orthorhombic tantalum germanide Ta5Ge [Cmmm]
functional: LDA
DOS within ~0.2 eV of EF: 0.760 states/eV per atom

Ag2ScBO4 [I-4], +1.2% shear strain between [100] and [001]
functional: r2SCAN
strain energy per atom: 0.077 meV atom⁻¹
σ_shear: 0.173 GPa

rhombohedral lanthanum titanium oxide La4Ti3O12 [R-3], +2.25% equibiaxial strain in (0001)
functional: r2SCAN
strain along the (0001) plane normal: -1.661 %

monoclinic intermetallic RhNiAl2 [Cm]
functional: TPSS
DOS within ~0.2 eV of EF: 0.397 states/eV per atom
average band velocity magnitude at EF: 4.773 10⁵ m/s

hydrogen bromide phase III, at 1.5 GPa
functional: SCAN0
calculated electronic band gap: 6.99 eV

orthorhombic yttrium silver silicide YAg2Si2 [Fmmm]
functional: BEEF-vdW
average volume per atom: 18.8 Å³/atom

trigonal Sn4Pb2SeTe5 [P3m1]
functional: PET-OMat-S (machine-learned potential)
ΔHf: -0.36 eV atom⁻¹

tetragonal lanthanum magnesium zinc nitride La2MgZnN [P4/mmm], at 1.5 GPa
functional: PBEsol
volume strain εV: -1.989 %